Computed values

According to r²SCAN+rVV10, a free-standing (100) slab of monoclinic (P21/c) ZrO2 with 6 cation layers (after replacement of 2 O with 2 NH per 28 Å² on each of the two surfaces) (remark: not checked against measurements) has a mean bond length of NH2 bound to 2 cations (at the surface) of 2.28 Å, a mean Bader charge of NH2 bound to 2 cations (at the surface) of -0.62 e, a mean bond length of O bound to 2 cations (at the surface) of 2.01 Å, a mean Bader charge of O bound to 2 cations (at the surface) of -1.28 e, a mean bond length of O bound to 4 cations (at the surface) of 2.23 Å and a mean Bader charge of O bound to 4 cations (at the surface) of -1.39 e.